Relaxed structures from a DFT study of the aqueous cleavage of the In-O bond of In(OH)2(H2O)-OSn(OH)3 (a cluster model of an oxide of In, Ga, Zn or Sn, such as IGZO or ITO) by H2O2 (keeping its O-O bond); 3 further explicit waters

They can include metastable forms and fragments. Learned potentials proposed many of the starting structures.

An intermediate (15 H, 1 In, 12 O and 1 Sn atoms, singlet), relaxed in B3LYP-D4 in a continuum of water:
29
pbc="F F F"
O -4.016 -0.212 -0.132
Sn -2.05 -0.743 -0.095
O -1.611 -0.315 -2.072
O -1.759 -0.675 1.948
O 0.011 -1.306 -0.091
In 1.712 0.06 -0.21
O 0.628 1.013 -1.945
O 3.303 1.716 -0.25
O 3.061 -1.048 -1.314
O 0.714 1.411 1.165
O 0.456 0.754 2.439
O -1.627 1.5 0.154
O 2.564 -0.698 1.799
O -2.621 -2.686 -0.293
H -4.115 0.734 0.054
H -2.341 0.168 -2.489
H -2.532 -0.297 2.397
H -0.256 0.529 -2.093
H 2.962 2.597 -0.019
H -0.687 1.592 0.549
H 2.615 -1.84 -1.65
H 3.746 1.823 -1.109
H 0.164 -1.928 0.638
H -0.384 0.22 2.278
H 1.13 0.933 -2.772
H 1.845 -0.342 2.382
H 2.543 -1.664 1.897
H -1.852 -3.251 -0.462
H -1.603 1.955 -0.703

An intermediate (15 H, 1 In, 12 O and 1 Sn atoms, singlet), relaxed in B3LYP-D4 in a continuum of water:
29
pbc="F F F"
O 3.87 1.281 -0.825
Sn 2.26 0.614 0.249
O 2.477 1.769 1.925
O 1.019 2.056 -0.587
O 0.475 -0.278 1.005
In -1.458 -0.576 0.066
O 1.819 -0.561 -1.586
O -2.596 0.552 1.409
O -0.523 -1.496 -1.556
O -2.143 2.453 -0.316
O -1.366 1.479 -1.052
O -1.711 -2.513 1.244
O -3.496 -1.021 -0.925
O 3.324 -0.998 0.936
H 4.423 1.85 -0.267
H 3.032 1.308 2.573
H 1.466 2.518 -1.313
H 0.857 -0.965 -1.623
H -2.105 0.663 2.238
H -1.151 -3.239 0.919
H -1.004 -1.329 -2.38
H -2.414 1.898 0.484
H 0.374 -0.051 1.943
H -0.368 1.773 -0.892
H -2.62 -2.86 1.23
H -3.451 -1.095 -1.893
H -4.164 -0.336 -0.748
H 2.738 -1.593 1.428
H 2.436 -1.305 -1.684

The products' complex (15 H, 1 In, 12 O and 1 Sn atoms, singlet), relaxed in B3LYP-D4 in a continuum of water:
29
pbc="F F F"
O -0.368 1.822 3.406
Sn -1.133 0.672 1.909
O -0.3 1.824 0.4
O -1.808 -0.758 3.197
O -1.597 -0.766 0.282
In 1.438 -0.622 -1.846
O 1.75 -1.608 -0.037
O 2.757 -0.348 -3.386
O 0.786 -2.654 -2.768
O -0.912 1.236 -2.147
O -0.64 -0.181 -1.992
O -2.927 1.606 1.624
O 1.962 1.261 -0.727
O 0.812 -0.334 1.91
H -1.077 2.324 3.836
H -0.359 2.763 0.636
H -2.187 -1.512 2.721
H 1.163 -0.879 1.079
H 3.23 0.489 -3.254
H -3.576 1.278 2.266
H 1.507 -3.305 -2.822
H -0.772 1.574 -1.219
H -1.233 -0.542 -0.662
H 0.449 -2.569 -3.676
H -2.555 -0.893 0.188
H 1.132 1.544 -0.216
H 2.189 2.003 -1.31
H 0.896 -0.924 2.677
H 1.373 -2.501 -0.067

The reactants' complex (15 H, 1 In, 12 O and 1 Sn atoms, singlet), relaxed in B3LYP-D4 in a continuum of water:
29
pbc="F F F"
O -0.44 2.388 0.49
Sn 1.321 1.321 0.606
O 2.423 2.528 -0.614
O 2.718 -0.198 0.549
O 0.537 0.273 -1.083
In -0.384 -1.647 -1.158
O -2.071 -0.515 -2.193
O -1.407 -1.565 0.661
O -0.258 -3.116 -2.566
O -2.642 1.269 -0.308
O -3.096 0.486 0.815
O 0.172 -0.032 1.988
O 1.513 -2.373 -0.175
O 1.932 2.109 2.39
H -0.571 2.927 1.286
H 1.973 3.377 -0.741
H 3.19 -0.262 1.394
H -2.857 -1.059 -2.365
H -1.615 -2.431 1.042
H 0.773 -0.569 2.529
H -0.964 -2.998 -3.221
H -1.783 1.704 0.027
H 0.11 0.896 -1.692
H -2.526 -0.338 0.761
H -0.464 -0.689 1.533
H 2.081 -2.879 -0.777
H 2.059 -1.568 0.136
H 2.632 2.762 2.234
H -2.357 0.198 -1.548
